Within transition-state theory with Eckart tunneling on ωB97M-V//ωB97X-D3(BJ), the gas-phase conversion of SiHCl3 to SiHCl2NHC(CH3)3 via protonolysis by (CH3)3CNH2 with release of HCl (remark: this method missed its lab check on rates) is found to have a log10 of the high-pressure-limit rate constant (cm³ molecule⁻¹ s⁻¹) at 100 °C of -19.8, a log10 of the high-pressure-limit rate constant (cm³ molecule⁻¹ s⁻¹) at 200 °C of -18.9, a log10 of the high-pressure-limit rate constant (cm³ molecule⁻¹ s⁻¹) at 300 °C of -18.3 and a log10 of the high-pressure-limit rate constant (cm³ molecule⁻¹ s⁻¹) at 400 °C of -17.9.